Q: What does r2SCAN give for Al2GaP3 (Cmc21)?
A: The ΔH_mix relative to GaP (P63mc) and AlP (P63mc) is 3.070 meV/atom.

Task: estimate the HSE06+D3(BJ) result for trigonal GaAl5P6 (P31m) (remark: doubtful: it includes the strain energy of another functional's geometry).
Answer: ΔH_mix relative to GaP (P63mc) and AlP (P63mc) 1.619 meV/atom